Formula, Symmetry, Theory, Result
BaCdO2, #166, G0W0 with spin-orbit coupling, computed energy gap 3.89 eV
LaTi2O5F, Cm, DFT-r2SCAN, mass per unit volume 4.59 g/cm³; decomposition energy (negative if stable) 35 meV per atom; cohesive energy E_c 6.75 eV atom⁻¹